DFT results

1. Ag₂CuAlSe₄ [I4̄]: DFT-r2SCAN a 5.833 angstrom, lattice parameter c 11.17 angstrom
2. L12 VIr₃: DFT-HSE06 N(E) within ~0.4 eV of E_F 0.357 states/eV per atom
3. LaCu₂ [I4₁/amd]: DFT-r2SCAN N(E) within ~0.2 eV of E_F 0.622 states/eV per atom
4. SrPdIn [Pnma]: SOGGA (remark: doubtful: it includes the strain energy of another functional's geometry) E_form -0.6 eV atom⁻¹
5. LaZn2GaGe [Imm2], (100) surface, 8.5 Å film: r²SCAN+SOC vacuum work function 4.0 eV
6. PtNi₃Si₂ [P4mm], Al(Si) (next to 5 Ni and 4 Pt), substitution level 1/8: optB86b-vdW N(E) within ~0.4 eV of E_F 0.225 states/eV per atom
7. Pt₂Sn₃ [P6₃/mmc], substitutional vanadium on the Sn site (6-fold site), with 5.56% vanadium: DFT-r2SCAN N(E) within ~0.4 eV of E_F 0.343 states/eV per atom, spin polarization P close to the Fermi level 10.97 %, net magnetic moment of the simulation cell (spin only) 2.38 Bohr magnetons, largest local magnetic moment (spin contribution) 2.545 Bohr magnetons
8. Ga3Al5As7Sb [Cm], neutral As vacancy (site 6 of 7), 32-atom cell, from the pure elements: r²SCAN+D3(BJ) (remark: doubtful: it includes the strain energy of another functional's geometry) E_form 4.3 eV
9. Ba₃IrO₇ [P4/mbm], (100) surface, 11.6 Å slab: DFT-PBEsol magnetic moment per atom 0.1 μ_B/atom
10. W₃MoS₆Se₂ [Imm2], Te(Se), substitution level 1/4: vdW-DF-cx computed largest eigenvalue gap in the neighborhood of the Fermi level 0.732 eV, computed occupied-unoccupied gap 0.732 eV
11. MgPt₅Al₂ [I4/mmm], (100) surface, 6.0 Å slab: DFT-PBEsol surface energy per unit area 1.9 J/m2
12. Pd7Cu4In [P-1], (001) surface, 19.8 Å film: DFT-r2SCAN N(E) within ~0.2 eV of E_F 0.423 states/eV per atom